Simulation summary

bixbyite diindium trioxide, substitutional Mo impurity at the In site neighboring a substitutional Mg impurity at the In site, charge +1, spin 1/2, on the In site with 6 O at a mean 2.18 Å and the In site with 6 O at a mean 2.19 Å, about C1 symmetry, nucleus: Mo with 6 O at 1.81 to 2.20 Å, part of the defect and with the most spin / PBEsol on HSE06 geometries (remark: transition-metal guests' couplings missed their lab check; the orbital term is left out, and may be large) / ⁹⁵Mo Fermi contact coupling: 47.3 MHz / molybdenum-95 axial hyperfine coupling b (A∥ = a + 2b): 28.2 MHz